Computed values

[RPBE] Si_Al at the (112)[1-10] symmetric tilt grain boundary in θ-CuAl₂, one segregated atom for every 0.83 nm² of boundary (remark: not checked against measurements): solute segregation energy to the energetically preferred site from a substitutional site in bulk CuAl₂ (negative if bound) = -0.03 eV
[RPBE] S substituting for Al at the coincidence interface of Al-terminated θ-CuAl2(001) with O-terminated α-quartz SiO2(0001), one solute atom per 1.08 nm², with SiO₂ strained 3.5% and -0.4% to fit a 3:5 surface-cell match at 15° rotation (remark: not checked against measurements; an idealized interface, with no sites tried inside the SiO2; the partner has distorted): solute segregation energy to the energetically preferred site from a substitutional site in bulk CuAl₂ (negative if bound) = -1.64 eV